First-principles data

Calculations on Li4GdCu5Cd2 (P4/mbm) with PBE+U yield a largest atomic spin magnetic moment of 7.090 μB.
Calculations on an ultrathin sheet of RuNiCl6 with LAK yield a calculated lowest direct bandgap of 0.511 eV.
Calculations on CuAu-ordered GaAlN2 (P-4m2) (-3% uniaxial strain along [001]) with PBEsol yield a calculated electronic band gap of 2.90 eV.
With LDA, we obtain for an ultrathin sheet of TiSeTe (in the unit cell of HfSeTe) (remark: doubtful) a work function of 5.19 eV.